Calculated properties

Si-terminated C49-TiSi2(021) slab (cell edges a < c < b) with adsorbed SiH3OCH(CH3)2 by detailed balance with unit sticking on rev-vdW-DF2 (remark: this method missed its lab check on binding energies) => base-10 logarithm of the desorption rate constant in s⁻¹ at 200 °C 11.6, base-10 logarithm of the desorption rate constant in s⁻¹ at 300 °C 12.5, base-10 logarithm of the desorption rate constant in s⁻¹ at 400 °C 13.1
polar orthorhombic (Pca21) HfO2 with Ta on 3.12% of the cation sites and N on 1.56% of the anion sites, stress-free, one quasi-random Hf31TaO63N cell by HSE06 (remark: not checked against measurements) => mean electronic dielectric constant 4.49
amorphous phase of In-Ga-Zn-O with 1:3:2 cation stoichiometry, Ga atom (bonded to 5 O; 2.54 Å from the defect) at an O vacancy holding two H (charge +2; as one H on metal and a hydroxyl; the missing O was bonded to 1 Ga and 3 Zn; nearest metals Ga at 1.7 Å, Zn at 2.1 Å, Zn at 2.2 Å, Zn at 2.7 Å and Ga at 3.0 Å) by r2SCAN (remark: such values missed their lab check; a learned potential made the glass; includes a lasting rearrangement of the glass) => nuclear quadrupole coupling constant C_Q of ⁷¹Ga 19.0 MHz, EFG asymmetry parameter η 0.89
polar orthorhombic (Pca21) Hf0.5Zr0.5O2 with Al on 6.25% of the cation sites and Ta on 6.25% of the cation sites, stress-free, one quasi-random Hf14Zr14Al2Ta2O64 cell, uniform polarization reversal with oxygen crossing the cation planes, through Pbcm by r2SCAN+rVV10 (remark: this method missed its lab check; real films switch at far lower fields) => E_c,int from the path's maximum slope, forward direction 14.8 MV/cm, E_c (intrinsic, max. path slope, backward) 15.8 MV/cm
N3≡Si• dangling bond near the Si3N4/GaN polar-face interfaces, 1.0 Å into the amorphous Si3N4 from interface 2, the N face, (000-1), of GaN against Si3N4 by TASK (remark: one site in one model; shallow levels aren't counted) => energetically favoured charge state with E_F at the top of the GaN valence band 1 e, stable charge state at the CBM of GaN -1 e
non-crystalline In-Ga oxide of metal composition In:Ga = 3:1, Ga atom (neighbours O at 1.81, 1.88 and 1.89 Å; nearest metal Ga at 3.29 Å; 1.84 Å from the defect) with the most spin in its sphere at an O vacancy (charge +1; the missing O was bonded to 2 In and 2 Ga; nearest metals Ga at 1.8 Å, Ga at 2.2 Å, In at 2.5 Å, In at 2.6 Å and In at 3.6 Å) by LAK on r2SCAN geometries (remark: a learned potential made the glass; it may ionize in a larger cell; this form is never the stable one in HSE06) => atomic s spin population ρ_s in the PAW sphere 0.122 electrons, on-site p spin magnetisation within the PAW radius 0.109 electrons, l = 2 spin population in the atom's PAW augmentation sphere 0.003 electrons
ZnSe (zinc monoselenide), molybdenum interstitial (Mo_{i}) by r2SCAN with HSE06 band edges (remark: a lower state may be missing; less sure for a partly filled d or f shell; an unsure finite-size correction; the host's gap may be too narrow) => charge-state transition level (+3/+2) referenced to the VBM 0.62 eV, charge-state transition level (+3/+2) under the CBM 1.80 eV
clean (100) surface of TiN, reaction Ru(tmm)(CO)3 → Ru(tmm)(CO)2* + CO* (Ru(tmm)(CO)3 = tricarbonyl(trimethylenemethane)ruthenium) at a full inhibitor layer of acetic acid (bound by AcOH → C2H3O2* + ½ H2; 5.6 per nm²), 1.78 nm² cell by r2SCAN+rVV10 (remark: not checked against measurements; from a constrained structure, not a true saddle; its electronic state is in doubt) => apparent activation energy relative to the separated reactants 2.83 eV, transition-state energy relative to the adsorbed state 3.32 eV, shift of the transition-state energy by the inhibitor, inhibited less uninhibited surface, each at its best site 3.60 eV
dissociative ionization of gaseous GeClI3 into GeI3 + Cl⁺ + 2 e⁻ by electron impact by ωB97M-V//ωB97X-D3(BJ) (remark: not checked against measurements) => thermochemical threshold E_th(0 K) 16.49 eV
gaseous IrCp(CO)(PF3), name: carbonyl(cyclopentadienyl)(trifluorophosphine)iridium by binary-encounter-Bethe (BEB) theory on Hartree-Fock orbitals with an ωB97M-V threshold (remark: not checked against measurements; Hartree-Fock's electronic state may differ from DFT's) => electron-impact total ionization cross section (TICS) at 50 eV 20.3 Å², electron-impact total ionization cross section (TICS) at 70 eV 22.4 Å², electron-impact total ionization cross section (TICS) at 100 eV 22.6 Å², electron-impact total ionization cross section (TICS) at 200 eV 19.0 Å², electron-impact total ionization cross section (TICS) at 500 eV 11.7 Å², electron-impact total ionization cross section (TICS) at 1000 eV 7.25 Å²
amorphous In-Ga-Zn oxide (In:Ga:Zn = 3:1:1), O atom (bonded to 3 In and 1 Zn; 3.36 Å from the defect) at an O vacancy holding two H (charge +2; as one H on metal and a hydroxyl; the missing O was bonded to 2 In and 2 Zn; nearest metals In at 2.0 Å, Zn at 2.2 Å, In at 2.4 Å, Zn at 2.7 Å and Zn at 3.1 Å) by HSE06 on r2SCAN geometries (remark: such values missed their lab check; a learned potential made the glass; the sign means little, as η is near 1) => ¹⁷O QCC (C_Q) -2.32 MHz
adsorbed Pt monomer on clean θ-TaN(0001) (Ta-terminated) by rev-vdW-DF2 => minimum adatom–Ta distance in the ground-state adsorption geometry 2.58 Å, height h at the preferred adsorption site, above the top atom of the clean surface 1.93 Å, net Bader charge at the lowest-energy adsorption site -0.91 e, absolute Hirshfeld spin moment of the adatom at its most stable site 0.00 μ_B
interstitial H near the monoclinic HfO2(001)/amorphous SiO2 interface, 2.3 Å into the monoclinic HfO2 from interface 2, bonded to 1 O at charge +1, bonded to 2 Hf at charge -1, Fermi level at the VBM of monoclinic HfO2, against H2 molecules by r2SCAN (remark: one site in one model; not checked against measurements) => E_form(q = 0) 2.58 eV
isolated slab with 5 metal-atom layers built from bulk ferroelectric Pca21 ZrO2 in the (111) orientation, polar axis c, at -1.5% biaxial strain, with 1 × (OH⁻ added on the positive face and H⁺ added on the negative face) per 44 Å² cell by LDA on r2SCAN+rVV10 geometries (remark: not checked against measurements) => surface energy (mean of both faces, relative to the equally strained crystal and free H2O at 0 K) 1.01 J m-2, energy relative to the bulk monoclinic (P21/c) phase without strain and free H2O at 0 K 314.5 meV per cation, E_rel of the parent bulk at equal strain (ref. unstrained bulk m-phase, P21/c) 34.3 meV per cation, energy of reaction of the pristine film with H2O, per charge pair formed on its faces (negative if exothermic) -2.730 eV
amorphous-phase InGaZnO4, O atom (bonded to 1 In, 1 Ga and 1 Zn; 3.21 Å from the defect) at an O vacancy holding one H (charge +1; as H on metal; the missing O was bonded to 2 Ga and 1 Zn; nearest metals Ga at 1.8 Å, Zn at 2.0 Å, Ga at 2.8 Å, Zn at 3.2 Å and In at 3.3 Å) by HSE06 on r2SCAN geometries (remark: such values missed their lab check; a learned potential made the glass) => ¹⁷O QCC (C_Q) 3.93 MHz
(110) 180° domain wall in tetragonal PbTiO3, with a and b clamped to SrTiO3 by r2SCAN+rVV10 (remark: this method missed its lab check) => wall width 2ξ of a tanh profile 2.9 Å